Simulation summary

WC-type NbN (P-6m2, hexagonal), dilute C substitutional on N
functional: r²SCAN
remark: with a chemical potential of -2.17 eV for the replaced atom
heat of solution from its element: -0.27 eV

Mn2Al3 (P4132, cubic), dilute Ru impurity
functional: r²SCAN
remark: it replaces Mn; with a chemical potential of -0.49 eV for the replaced atom
heat of solution from its element: -1.35 eV

BaIrP (P213, cubic), dilute Cu impurity
functional: r²SCAN
remark: it replaces Ir; with a chemical potential of -0.79 eV for the replaced atom
heat of solution from its element: -0.04 eV

WCo3 (P-6m2), dilute Cu solute
functional: r²SCAN
remark: it replaces W; Another defect let the crystal relax to a form that is 4 meV per atom lower, so the crystal may be unstable, though in a metal so small a gain may come from the sampling of k-points; with a chemical potential of 0.0 eV for the replaced atom
heat of solution from its element: -1.12 eV

NbMn2 (P63/mmc, hexagonal), dilute Ta impurity
functional: r²SCAN
remark: it replaces Nb; with a chemical potential of -0.17 eV for the replaced atom
heat of solution from its element: -0.27 eV

Cu3Au-type Mn3Ge, dilute Sc impurity
functional: r²SCAN
remark: it replaces Mn; with a chemical potential of -0.05 eV for the replaced atom
heat of solution from its element: -0.24 eV

L12 MnNi3 (Pm-3m, cubic), dilute Sn impurity
functional: r²SCAN
remark: it replaces Mn; with a chemical potential of -0.81 eV for the replaced atom
heat of solution from its element: -0.33 eV

Ti8ON7 (Fm-3m), dilute Al solute
functional: r²SCAN
remark: it replaces Ti; with a chemical potential of -1.0 eV for the replaced atom
heat of solution from its element: 0.55 eV

Zr3Zn3N (Fd-3m, cubic), dilute Rh impurity
functional: r²SCAN
remark: it replaces Zn; with a chemical potential of -0.44 eV for the replaced atom
heat of solution from its element: -1.30 eV

Pt7Cu (Fm-3m, cubic), dilute Sr impurity
functional: r²SCAN
remark: it replaces Cu; with a chemical potential of -0.66 eV for the replaced atom
heat of solution from its element: -1.11 eV

FePd2Se2 (Ibam, orthorhombic), dilute Mn impurity
functional: r²SCAN
remark: it replaces Pd; with a chemical potential of -0.15 eV for the replaced atom
heat of solution from its element: -0.81 eV

fluorite-type CoSi2, dilute Nb impurity
functional: r²SCAN
remark: it replaces Si; with a chemical potential of -0.25 eV for the replaced atom
heat of solution from its element: 0.33 eV

orthorhombic NiGe (Pnma, orthorhombic), dilute Zr impurity
functional: r²SCAN
remark: it replaces Ge; with a chemical potential of -0.23 eV for the replaced atom
heat of solution from its element: -0.08 eV

eta-AuSn4 (Ccce), dilute Ti solute
functional: r²SCAN
remark: it replaces Sn; with a chemical potential of 0.0 eV for the replaced atom
heat of solution from its element: -0.07 eV

Ga2Ti7O6 (C2/m, monoclinic), dilute Co impurity
functional: r²SCAN
remark: it replaces Ga; with a chemical potential of -0.45 eV for the replaced atom
heat of solution from its element: 0.40 eV

Ni3B (Pnma), dilute O solute on B's site
functional: r²SCAN
remark: with a chemical potential of -0.97 eV for the replaced atom
heat of solution from its element: 0.12 eV

TiSb2 (I4/mcm, tetragonal), dilute P impurity
functional: r²SCAN
remark: it replaces Sb; with a chemical potential of -0.12 eV for the replaced atom
heat of solution from its element: 0.05 eV

GaTi3N2 (P63/mmc), dilute Se solute
functional: r²SCAN
remark: it replaces Ga; with a chemical potential of -0.75 eV for the replaced atom
heat of solution from its element: -0.81 eV

Co23B6 (Fm-3m), dilute Al solute
functional: r²SCAN
remark: it replaces Co; with a chemical potential of 0.0 eV for the replaced atom
heat of solution from its element: -1.16 eV

Zr3RuO (Cmcm), dilute Cu solute
functional: r²SCAN
remark: it replaces Ru; with a chemical potential of -1.31 eV for the replaced atom
heat of solution from its element: -0.50 eV

Nb5GaSn2 (I4/mcm), dilute Ru solute
functional: r²SCAN
remark: it replaces Nb; with a chemical potential of -0.39 eV for the replaced atom
heat of solution from its element: 0.10 eV

CrB-type VB, dilute O substitutional on B
functional: r²SCAN
remark: with a chemical potential of -1.53 eV for the replaced atom
heat of solution from its element: -1.03 eV

gamma-TiAl (P4/mmm), dilute Au solute
functional: r²SCAN
remark: it replaces Al; with a chemical potential of -0.74 eV for the replaced atom
heat of solution from its element: -1.01 eV

D88 V5Si3, dilute Hf impurity
functional: r²SCAN
remark: it replaces V; with a chemical potential of -0.6 eV for the replaced atom
heat of solution from its element: -0.98 eV

BaNi2Ge2 (Pnma, orthorhombic), dilute B substitutional on Ge
functional: r²SCAN
remark: with a chemical potential of -0.98 eV for the replaced atom
heat of solution from its element: -0.11 eV

Sr2RhO4 (I41/acd), dilute Fe solute
functional: r²SCAN
remark: it replaces Rh; with a chemical potential of -1.2 eV for the replaced atom
heat of solution from its element: -3.14 eV

Al, dilute Au impurity
functional: r²SCAN
remark: it replaces Al
heat of solution from its element: -0.47 eV
heat of solution at saturation: 0.97 eV
change of volume: 0.5 Å³ per solute atom
strongest binding with a neighbouring vacancy: 0.20 eV

Cr (Im-3m, cubic), dilute Hf impurity
functional: r²SCAN
remark: it replaces Cr
heat of solution from its element: 1.60 eV
heat of solution at saturation: 1.60 eV
change of volume: 11.0 Å³ per solute atom
solute moment: 0.2 μB

rock salt ScS (Fm-3m, cubic), dilute Cu impurity
functional: r²SCAN
remark: it replaces S; with a chemical potential of -4.1 eV for the replaced atom
heat of solution from its element: -0.37 eV

NiPt3 (P4/mmm), dilute Al solute
functional: r²SCAN
remark: it replaces Ni; with a chemical potential of -0.31 eV for the replaced atom
heat of solution from its element: -2.72 eV

Pd3Si (Pnma), dilute Cu solute
functional: r²SCAN
remark: it replaces Si; with a chemical potential of -2.33 eV for the replaced atom
heat of solution from its element: 0.16 eV

LaScSb (I4/mmm, tetragonal), dilute Cu impurity
functional: r2SCAN+rVV10
remark: it replaces Sb; with a chemical potential of -3.01 eV for the replaced atom
heat of solution from its element: 0.21 eV